Simulation summary

Within SCAN0, B3AlN4 (#8) is found to have a computed band gap of 3.88 eV.

Within HSE06 hybrid DFT, HfZnIn2 (P4/mmm) is found to have a lowest optical phonon at the zone centre (negative if imaginary) of 106.2 cm⁻¹.